Calculated properties

Compound, Space group, Functional, Result
Ba3Si2P4, C2/c, r2SCAN+rVV10, mean net atomic charge of Ba from Bader analysis 1.35 e; mean net atomic charge of Si from Bader analysis 1.32 e; mean net atomic charge of P from Bader analysis -1.67 e
Ti5Zn2In, I4/mmm, DFT (r2SCAN), mean net atomic charge of Ti from Bader analysis 0.73 e; mean net atomic charge of Zn from Bader analysis -1.07 e; mean net atomic charge of In from Bader analysis -1.53 e